First-principles data

Within hybrid DFT (HSE06), infinite-layer PrNiO2 (remark: doubtful) is found to have a magnetization M of 0.3 μB/atom.
GaAlPSb(0 1 0) (Cm, #8) (4.1 Å slab) was studied in hybrid DFT (HSE06), where its average distance from each atom to its closest neighbor equals 2.374 Å, its vertical distance between the film's topmost and bottommost nuclei equals 3.385 Å and its shortest interatomic distance d_min equals 2.290 Å.
Cl substituting for Se in TaW3S6Se2 (Pmm2) (1 in 4) was studied in r2SCAN+D3(BJ), where its substitutional energy equals -0.7 eV.
A neutral P self-interstitial in MgCu2P2O8 (P1, #1) (26-atom host supercell, chemical potentials taken from the elemental phases) was studied in DFT (r2SCAN), where its ΔE_f equals 2.8 eV.
Within hybrid DFT (HSE06), Li2BaAs2(1 0 0) (I4/mmm, #139) (13.5 Å slab) is found to have a calculated VBM–CBM gap of 0.9 eV.
Within DFT (PBEsol), the (010) surface of Y2PtSi (Amm2) (7.9 Å film) is found to have a calculated VBM–CBM gap of 0.0 eV.
Au substituting for Ge in Sr2GeAsSb (P-1) (1 in 6) was studied in vdW-DF2, where its DOS within ~0.4 eV of E_F equals 0.215 states/eV per atom.
A neutral Al-on-Sc antisite defect in Sc3AgAl3Ge2 (P31m, #157) (27-atom host supercell, chemical potentials taken from the elemental phases) was studied in PET-OMAD-S (machine-learned potential), where its ΔE_f equals 2.0 eV.
A neutral Ru vacancy (next to 6 Ru, 1 Sb and 7 Ti) in Ti5Ru6Sb (Immm) (24-atom cell) was studied in DFT (r2SCAN) (remark: doubtful: the average over energy may be far from the value at the Fermi level itself, and can even change the other way), where its DOS within ~0.4 eV of E_F equals 0.226 states/eV per atom.
Within DFT (r2SCAN), HfZr2Ru3Ge2Si (Amm2, #38) is found to have a formation energy from the elements of -0.9 eV per atom.
The (010) surface of ScTaO4 (Pmn21) (12.6 Å film) was studied in DFT (PBEsol), where its calculated direct gap E_g,dir equals 3.913 eV.
Within hybrid DFT (HSE06), Cd2Zn2S3Se(11-20) (R3m, #160) (10.0 Å slab) is found to have an average distance from each atom to its closest neighbor of 2.398 Å, a vertical distance between the film's topmost and bottommost nuclei of 8.620 Å and a shortest interatomic distance d_min of 2.268 Å.
AgTeF6(0 0 1) (Fm-3m, #225) (8.6 Å slab) was studied in r2SCAN+SOC, where its work function equals 6.5 eV.
Within DFT (r2SCAN), PtGeTe(0 1 0) (Pca21, #29) (18.9 Å slab) is found to have a γ_surf of 0.6 J m⁻².
Pb substituting for Bi in Pd6CuBi (P4/mmm, #123) (1/4 substitution) was studied in hybrid DFT (HSE06), where its DOS within ~0.4 eV of E_F equals 0.619 states/eV per atom.
A neutral Si-on-Ni antisite defect in LaNiSiN (P4/nmm, #129) (32-atom host supercell, chemical potentials taken from the elemental phases) was studied in r2SCAN+rVV10, where its ΔE_f equals 0.4 eV.
CsVCl6 (F-43m) was studied in DFT (PBEsol), where its Poisson's ratio ν_H in the Hill approximation equals 0.352, its v_L (polycrystal) equals 1.804 km s⁻¹, its S-wave velocity of the polycrystalline material equals 0.862 km s⁻¹ and its Debye temperature Θ_D from the average sound velocity equals 91.27 K.
SrMg2Ag4(1 0 0) (I4/mmm, #139) (14.3 Å slab) was studied in BLYP (remark: doubtful: it includes the strain energy of another functional's geometry), where its γ_surf equals 0.6 J m⁻².
The (10-10) surface of MnPtF6 (R-3) (6.0 Å film) was studied in r2SCAN+rVV10 (remark: not the ground state), where its magnetization M equals 0.6 μB/atom.
Within DFT (r2SCAN), C substituting for N (next to 6 V) in NbVN2 (P-6m2, #187) (1/24 substitution) is found to have a DOS within ~0.4 eV of E_F of 0.337 states/eV per atom.
The (10-10) surface of ScRhAs (P-62m) (5.7 Å film) was studied in HSE03 (remark: doubtful: it includes the strain energy of another functional's geometry), where its γ_surf equals 1.7 J m⁻².
Ge substituting for Al in K2H2AlOF5 (Cmcm) (1 in 4) was studied in hybrid DFT (HSE06), where its substitutional energy equals 7.0 eV.
N substituting for O (site 1 of 8) in Ti2TaNbO8 (Cm, #8) (1/32 substitution) was studied in DFT (r2SCAN), where its substitutional energy equals 2.2 eV.
Within hybrid DFT (HSE06), P substituting for Se (site 1 of 2) in YCu2BiO2Se2 (P4mm) (1 in 8) is found to have a calculated max. energy gap near E_F of 0.673 eV, a calculated E_gap (HOMO-LUMO) of 0.000 eV and a maximum spin magnetic moment on a single atom of 0.188 μ_B.